Simulation summary

With r²SCAN+rVV10, we obtain for one H2 molecule in WO3 with an amorphous structure (at the minimum-energy site of one simulation cell, centre 2.74 Å from the closest atom of the guest-free glass, closest contact H···O = 2.68 Å) (remark: not checked against measurements; a learned potential made the glass; its cells are open ones, with large voids) an energy of solution from the gas phase (negative if energetically favourable) of -0.16 eV and a ΔZPE of dissolution of 0.07 eV.
With CCSD(T)//ωB97X-D3(BJ), we obtain for the gas-phase silylation MoOCl3 + Si2Cl6 → MoO(SiCl3)Cl2 + SiCl4 (remark: not checked against measurements) an enthalpy change of the reaction at 298 K of -36.3 kJ mol⁻¹.
Calculations on one N2 molecule on free-standing monolayer 1H-MoS2 with a vacancy of one Mo and all its six S neighbours (transition-state structure for through-plane transport) with r²SCAN+rVV10 (remark: the gas bonds to the opening on its way, and may stay there; the molecule can also react with the sheet; within the noise) yield a 4th highest harmonic vibrational frequency of the guest with the sheet fixed of 90 cm^-1, a 5th highest harmonic vibrational frequency of the guest with the sheet fixed of 48 cm^-1 and an imag. freq. along the path (fixed sheet) of 68 cm^-1.
Calculations on the Al-N pair (Al_Y–N_O) in C-type Y2O3 (charge 0, spin 1/2, on the Y site with 6 O at a mean 2.28 Å, about C1 symmetry, nucleus: O with 3 Y at 2.17 to 2.20 Å, 2.83 Å from the atom with the most spin) with HSE06 hybrid DFT yield a spin-up minus spin-down p occupation in the atom's PAW sphere of 0.039 electrons.
Calculations on Ta in an interstitial position in Si2CN4 (Aea2) with HSE06 hybrid DFT (remark: a lower state may be missing; a charge may not be stable; this method missed its lab check on levels) yield a zero-phonon transition energy for electron capture by the q = 0 defect of 3.00 eV, a Franck–Condon shift for electron capture at charge 0 of 1.12 eV, an avg. phonon energy (e⁻ capture at q = 0) of 88 meV, a lower bound on the Huang–Rhys factor S for electron capture in charge state 0 of 12.7, a classical electron capture barrier for charge state 0 of 0.79 eV and a photoluminescence peak energy for radiative recombination of a conduction-band electron with the defect in charge state 0 of 1.88 eV.
With PBEsol at r²SCAN's lattice, we obtain for the Mg-Si pair (Mg_Ga–Si_Ga) in GaAs (charge 0, Cs symmetry, local vibrational mode: the highest of 6) a harmonic mode frequency ω (64-site supercell, Brillouin zone sampled at one point) of 386 cm^-1.
Calculations on substitutional In on the Nb site in trigonal NbLiO3 with r²SCAN with HSE06 band edges (remark: the host's gap is unsure; the carriers probably lie mostly on the host's atoms) yield a transition level ε(0/2-) measured from the VBM of 1.39 eV and a transition level ε(0/2-) measured down from the CBM of 3.64 eV.
Calculations on an ordered monolayer of the sulfonic acid C4H10O3S (R-SO3H → RSO3* + H*, R = butyl, H* on a surface anion) on bare hexagonal La2O3(0001) (2.99 molecules per nm², 2 per cell) with rev-vdW-DF2 (remark: this kind of calculation missed its lab check; such tilts were far too large; includes a rearrangement of the surface) yield an avg. tail tilt vs. surface normal of 78.5 °.
Calculations on the Al-N pair (Al_Ge–N_Ge) in Ge (trigonal C_3v center with net charge 0, cell parameters taken from experiment) with RPBE yield a N-Al bond distance at the defect in the 64-site cell with one k-point of 2.000 angstrom.
Calculations on interstitial P in zinc-blende AlAs (F-43m) (charge -1, no free-carrier scattering) with r²SCAN + T-matrix and Boltzmann transport (remark: this method missed its lab check on dopants that give free carriers; the defect's scattering is probably a little low) yield a defect density threshold for 10% suppression of κ_ph at T = 300 K of 2.5e+18 cm⁻³ and a defect density threshold for 50% suppression of κ_ph at T = 300 K of 3.3e+19 cm⁻³.
Calculations on Y-doped antipolar orthorhombic Pbca Hf0.25Zr0.75O2 with 12.5% Y on the cation sites and 3.12% charge-compensating O vacancies on the O sites (fully relaxed, single Zr21Hf7Y4O62 SQS) with r²SCAN+rVV10 yield an average QTAIM atomic charge of Y of 2.25 e, an average QTAIM atomic charge of Zr of 2.68 e, an average QTAIM atomic charge of Hf of 2.72 e and an average QTAIM atomic charge of O of -1.36 e.
With HSE06 hybrid DFT, we obtain for Cd on Ga's site next to Mn on Ga's site in wurtzite GaN (P63mc) (charge 0, spin 3/2, about Cs symmetry, nucleus: Mn with 4 N at 1.79 to 1.94 Å, part of the defect and with the most spin) (remark: not checked against measurements; the sign means little, as η is near 1) an e²Qq/h (⁵⁵Mn) of 71.9 MHz and an asymmetry parameter of the electric-field-gradient (EFG) tensor of 0.90.
Calculations on vacancy-mediated migration of Ca in AlOs (Pm-3m) (occupying the Al lattice site, associated with a missing Al atom) with RPBE on r²SCAN geometries (remark: not checked against measurements; in the lowest pair an atom of Os has filled the Al vacancy and left its own site empty) yield an E_b(solute–vacancy), with E_b > 0 for attraction of 0.78 eV.
Calculations on the B-vacancy pair (B_C–V_C) in 4H-SiC (on two quasi-cubic C lattice sites, total spin moment 0 μB in the +1 charge state and 1 μB in the 0 charge state) with r2SCAN meta-GGA (remark: such energies were too low in their lab check) yield a vertical photoluminescence energy for electron capture at charge +1 of 0.56 eV, a vertical photoionization energy for electron emission from charge state 0 of 1.68 eV, an E_em for hole capture at q = 0 (vertical, if radiative) of 0.93 eV and a vertical hole photoionization energy of the defect in charge state +1 of 2.05 eV.
Calculations on thermal ALD of Cu on Cu(111) from Cu(hfac)2, then chd (doses: 10 Pa for 2 s then 100 Pa for 10 s, with 5 s purges, chd: 1,3-cyclohexadiene, hfac: hexafluoroacetylacetonate) with a mean-field microkinetic model on rev-vdW-DF2 (worse than guessing on published processes) (remark: this model missed its lab check; the precursor already loosens a ligand as it lands; the model has no sink for the precursor's carbon, so any that stays limits growth; no growth of Cu, with solid C favoured; that may be false, as this functional puts deposition too far uphill) yield a net Cu deposition per ALD cycle at 400 °C of 0.00 atoms/nm².
Calculations on cleavage along a (111) plane doped with Cr at Rh sites in Rh (Fm-3m) (Γ_Cr = 4.0 nm⁻² (1 per 4 primitive 2D cells), cell charge q = 0, cleaved between atomic planes spaced by 2.19 Å) with PBEsol on rescaled r²SCAN geometries (remark: not checked against measurements) yield a relaxed W_sep (total for the two surfaces) of 5.11 J/m2.
Calculations on an O atom (neighbours Zn at 1.96 Å (which has 4 O), Zn at 2.03 Å (4 O), Zn at 2.03 Å (4 O), In at 2.16 Å (5 O)) in indium zinc oxide (amorphous, 1 In per 5 Zn) (lower-energy rearrangement of defect-free quenched sample 6, with a broadening of 1 eV, photon energies calibrated to the peak measured for ZnO) with r²SCAN with half a core hole (remark: not checked against measurements; a learned potential made the glass) yield an O K-edge absorption cross section at the 1st of 5 peaks of 1.11 Mb, an O K-edge XAS peak cross-section (peak 2 of 5) of 0.93 Mb, an O K-edge NEXAFS cross section at the 3rd of 5 maxima of 0.83 Mb, an oxygen K-edge X-ray absorption cross section at peak 4 of 5 of 0.61 Mb and an oxygen K-edge X-ray absorption cross section at peak 5 of 5 of 0.49 Mb.
Calculations on a •As≡Ga2Al dangling bond with an added Cl, near the Al2O3/GaAs(001) interface with As termination (1.0 Å into GaAs from its As-terminated (001) underside, which forms interface 2 with Al2O3) with r2SCAN meta-GGA (remark: one site in one model; the site was built around H, so may be tight; a lower structure may be missing; the passivant also bonds to other atoms; not checked against measurements) yield a defect passivation energy with a reservoir of Cl2 molecules and a mid-gap Fermi level in GaAs (negative for an exothermic reaction) of -0.68 eV and a defect passivation reaction energy from HCl evolving 1/2 H2, exothermic negative, E_F at midgap of GaAs of 0.29 eV.
With LAK on r²SCAN geometries, we obtain for Al-site-doped AlSb (F-43m) with 2.7×10²⁰ Sn atoms per cm³ (1.56% of that sublattice) (periodic dopant array, charge state q = 0, cell fixed to the undoped r2SCAN+rVV10 lattice, no SOC) (remark: not checked against measurements) a calculated doping-induced band gap change between the host-like band edges of -0.021 eV.
Calculations on an O atom (neighbours Ga at 1.83 Å (which has 4 O), Ga at 1.85 Å (5 O), Ga at 1.89 Å (5 O)) in glassy Ga2O3 (defect-free, melt-quenched sample 7, broadened by 1 eV, energy scale aligned to the experimental peak of ZnO) with LAK with a full core hole on r²SCAN geometries (remark: such values missed their lab check; a learned potential made the glass) yield a X-ray absorption onset E_onset at the O K edge (0.25 Mb criterion) of 533.02 eV, an O K-edge XAS intensity-weighted average energy (IWAE, 528–548 eV) of 539.58 eV, an energy position of peak 1 of 3 in the O K-edge X-ray absorption near-edge structure of 534.4 eV, an E_peak (O K-edge XAS, 2nd of 3 peaks) of 536.3 eV and a position of the 3rd of 3 oxygen K-edge X-ray absorption peaks of 547.3 eV.
With ωB97X-D3(BJ), we obtain for gaseous Se(OiPr)2⁻ (doublet, anion of: diisopropoxoselenium) a charge on the Se atom from Hirshfeld population analysis (HPA) of -0.08 e, a Hirshfeld charge on each isopropoxo ligand of -0.46 e, a Se Hirshfeld spin population of 0.68 and a Hirshfeld spin population on each isopropoxo ligand of 0.16.
With r²SCAN+rVV10//rev-vdW-DF2, we obtain for the reaction Sc(Me-amd)Cp2* → Sc(cyclo[CCHCHCHCH])(Me-amd)(Cp)* + H* on Al/Sc-terminated Al3Sc(111) precovered with 2.0 (Cp) per nm² (2.03 nm² cell, Me-amd: N,N'-dimethylacetamidinate) (remark: the same calculation in rev-vdW-DF2 missed its lab check on clean surfaces' barriers) a forward activation barrier from the adsorbed reactant of 1.36 eV.
With HSE06 hybrid DFT, we obtain for the Be-H pair (Be_Al–H_i) in AlN (charge -1, spin 1/2, about Cs symmetry, nucleus: Al with 4 N at 1.87 to 1.90 Å, 4.0 Å from the atom with the most spin) (remark: this charge is never the stable one) an aluminum-27 nuclear quadrupole coupling eQV_zz/h of 2.05 MHz, an asymmetry parameter of the electric-field-gradient (EFG) tensor of 0.46, an integrated spin magnetization in the atom's Voronoi volume of 0.010 electrons, a l = 0 projected spin population in the atom's PAW sphere of 0.003 electrons, a spin-up minus spin-down p occupation in the atom's PAW sphere of 0.005 electrons and a N_d↑ − N_d↓ in the atom's PAW sphere of 0.001 electrons.
Calculations on the As-Cl pair (As_Te–Cl_Te) in CdTe (defect charge of 0) with r2SCAN meta-GGA yield a q_Bader(Te) averaged over 2 atoms 6.0 Å from the defect center of -0.59 e, a q_Bader(Te) averaged over 3 atoms 6.1 Å from the defect center of -0.60 e, a Bader charge of one Te atom 6.9 Å from the defect center of -0.59 e and a Bader charge of one Te atom 7.1 Å from the defect center of -0.60 e.